DFT results

| Formula | System | Theory | Remark | Result |
|---|---|---|---|---|
| amorphous 2:1:3 indium-gallium-zinc oxide | O atom (bonded to 2 In and 2 Zn; 2.90 Å from the defect) at two interstitial H from a split H2 (charge 0; as one H on metal and a hydroxyl; the metals nearest to either H are Zn at 1.7 Å, Zn at 1.8 Å, Zn at 2.2 Å, In at 2.6 Å and In at 2.8 Å) | HSE06 on r2SCAN geometries | such values missed their lab check; a learned potential made the glass | ¹⁷O C_Q 1.29 MHz |
| amorphous ternary oxide containing gallium and zinc in a mole ratio of 5 to 1 | O atom (bonded to 3 Ga; 3.05 Å from the defect) at an O vacancy with one H 4.0 Å away (charge +1; as H on metal; the missing O was bonded to 3 Ga; the metals nearest to the vacant site are Ga at 1.7 Å, Ga at 2.1 Å, Ga at 2.4 Å, Ga at 3.0 Å and Ga at 3.4 Å) | LAK on r2SCAN geometries | such values missed their lab check; a learned potential made the glass; includes a lasting rearrangement of the glass | ¹⁷O C_Q 5.96 MHz |
| amorphous ternary oxide containing gallium and zinc in a mole ratio of 1 to 2 | O atom (bonded to 2 Ga and 2 Zn; to 1 Ga and 2 Zn without the defect; 2.95 Å from the defect) at interstitial H (charge -1; as H on metal; nearest metals Ga at 1.5 Å, Ga at 2.6 Å, Zn at 2.9 Å, Zn at 3.0 Å and Ga at 3.1 Å) | DFT (r2SCAN) | such values missed their lab check; a learned potential made the glass; usually not the lowest form at this charge; includes a lasting rearrangement of the glass | ¹⁷O C_Q 3.05 MHz; quadrupolar asymmetry parameter η_Q 0.78 |
| non-crystalline InGaZnO4 formed by cooling at 3 kelvin per picosecond | O atom (bonded to 2 In and 2 Zn; 3.73 Å from the defect) at an O vacancy with one H 2.2 Å away (charge -1; as H on metal; the missing O was bonded to 2 Ga and 1 Zn; the metals nearest to the vacant site are Ga at 1.6 Å, Ga at 1.6 Å, Zn at 2.1 Å, Ga at 3.2 Å and Zn at 3.4 Å) | HSE06 on r2SCAN geometries | such values missed their lab check; a learned potential made the glass; metals trap two of the electrons, and in HSE06 such forms are almost never as stable as charge +1 | ¹⁷O C_Q -1.66 MHz |
| amorphous 1:4:1 indium-gallium-zinc oxide | O atom (neighbours Ga at 1.85 Å (which has 3 O), Ga at 1.89 Å (4 O), Ga at 1.90 Å (5 O); 2.15 Å from the defect) at an O vacancy holding one H (charge +1; as H on metal; the missing O was bonded to 3 Ga; nearest metals Ga at 1.7 Å, Ga at 1.9 Å, Ga at 2.4 Å, Ga at 3.6 Å and Ga at 3.8 Å) | HSE06 on r2SCAN geometries | such values missed their lab check; a learned potential made the glass | ¹⁷O C_Q 6.44 MHz; quadrupolar asymmetry parameter η_Q 0.04 |
| amorphous ternary oxide containing gallium and zinc in a mole ratio of 2 to 1 | O atom (bonded to 2 Ga and 1 Zn; 3.60 Å from the defect) at interstitial H (charge -1; as a hydroxyl; nearest metals Ga at 2.4 Å, Zn at 2.4 Å, Zn at 2.5 Å, Ga at 3.0 Å and Ga at 3.4 Å) | LAK on r2SCAN geometries | such values missed their lab check; a learned potential made the glass; metals trap two of the electrons; includes a lasting rearrangement of the glass; the sign means little, as η is near 1 | ¹⁷O C_Q -4.26 MHz |
| amorphous ternary oxide containing gallium and zinc in a mole ratio of 1 to 5 | O atom (bonded to 2 Ga and 1 Zn; 2.43 Å from the defect) at interstitial H (charge -1; as a hydroxyl; nearest metals Ga at 2.4 Å, Zn at 2.4 Å, Zn at 2.8 Å, Zn at 3.0 Å and Zn at 3.1 Å) | DFT (r2SCAN) | such values missed their lab check; a learned potential made the glass; metals trap two of the electrons, and in HSE06 such forms are almost never as stable as charge +1; includes a lasting rearrangement of the glass | ¹⁷O C_Q 5.18 MHz; quadrupolar asymmetry parameter η_Q 0.46 |
| amorphous ternary oxide containing indium and gallium in a mole ratio of 2 to 1 | O atom (bonded to 1 In and 2 Ga; to 2 In and 2 Ga without the defect; 2.90 Å from the defect) at an O vacancy (charge +2; the missing O was bonded to 2 In and 1 Ga; nearest metals In at 2.2 Å, In at 2.2 Å, Ga at 2.9 Å, In at 3.1 Å and Ga at 3.2 Å) | HSE06 on r2SCAN geometries | such values missed their lab check; a learned potential made the glass; the sign means little, as η is near 1 | ¹⁷O C_Q 5.40 MHz |
| Ga2O3 in the amorphous phase | O atom (bonded to 3 Ga; 2.38 Å from the defect) at interstitial H (charge -1; as H on metal; nearest metals Ga at 1.5 Å, Ga at 2.2 Å, Ga at 2.7 Å, Ga at 2.8 Å and Ga at 2.9 Å) | HSE06 on r2SCAN geometries | such values missed their lab check; a learned potential made the glass; usually not the lowest form at this charge | ¹⁷O C_Q 6.41 MHz |
| amorphous 3:2:1 indium-gallium-zinc oxide | O atom (bonded to 3 Ga at 1.88 to 2.05 Å), non-defective cell, melt-quench realization 3 | r2SCAN with semicore states | such values missed their lab check; a learned potential made the glass | ¹⁷O C_Q 4.85 MHz |
| amorphous ternary oxide containing gallium and zinc in a mole ratio of 1 to 1 | O atom (bonded to 3 Ga; 2.53 Å from the defect) at interstitial H (charge -1; as H on metal; nearest metals Zn at 1.7 Å, Ga at 1.8 Å, Zn at 3.1 Å, Zn at 3.2 Å and Ga at 3.2 Å) | LAK on r2SCAN geometries | such values missed their lab check; a learned potential made the glass; usually not the lowest form at this charge | ¹⁷O C_Q 5.62 MHz |
| amorphous In-Ga oxide (In:Ga = 1:1) | O atom (bonded to 2 In and 2 Ga; 2.96 Å from the defect) at interstitial H (charge -1; as H on metal; nearest metals In at 1.8 Å, In at 2.2 Å, In at 2.5 Å, Ga at 3.0 Å and Ga at 3.2 Å) | DFT (r2SCAN) | such values missed their lab check; a learned potential made the glass; usually not the lowest form at this charge | ¹⁷O C_Q 2.93 MHz; quadrupolar asymmetry parameter η_Q 0.15 |
| amorphous ternary oxide containing indium and zinc in a mole ratio of 1 to 3 | O atom (bonded to 4 Zn at 1.91 to 1.99 Å), non-defective cell, melt-quench realization 7 | LAK on r2SCAN geometries | such values missed their lab check; a learned potential made the glass | ¹⁷O C_Q 2.78 MHz |
| amorphous 1:3:6 indium-gallium-zinc oxide | O atom (bonded to 2 Ga and 2 Zn; 3.71 Å from the defect) at interstitial H (charge +1; as a hydroxyl; nearest metals Ga at 2.4 Å, Ga at 2.5 Å, Zn at 2.6 Å, Zn at 2.7 Å and Ga at 2.9 Å) | LAK on r2SCAN geometries | such values missed their lab check; a learned potential made the glass | ¹⁷O C_Q 3.74 MHz |
| amorphous ternary oxide containing indium and zinc in a mole ratio of 1 to 2 | O atom (bonded to 1 In and 3 Zn; 2.49 Å from the defect) at interstitial H (charge -1; as a hydroxyl; nearest metals Zn at 2.4 Å, Zn at 2.4 Å, Zn at 2.4 Å, Zn at 2.4 Å and In at 2.5 Å) | HSE06 on r2SCAN geometries | such values missed their lab check; a learned potential made the glass; it may ionize in a larger cell; metals trap two of the electrons, and in HSE06 such forms are almost never as stable as charge +1 | ¹⁷O C_Q -2.29 MHz |
| amorphous ternary oxide containing indium and gallium in a mole ratio of 3 to 1 | O atom (bonded to 1 In and 2 Ga; 3.88 Å from the defect) at an O vacancy holding one H (charge +1; as H on metal; the missing O was bonded to 3 In and 1 Ga; nearest metals Ga at 1.8 Å, In at 2.2 Å, In at 2.3 Å, In at 2.8 Å and Ga at 3.4 Å) | DFT (r2SCAN) | such values missed their lab check; a learned potential made the glass | ¹⁷O C_Q 4.59 MHz; quadrupolar asymmetry parameter η_Q 0.69 |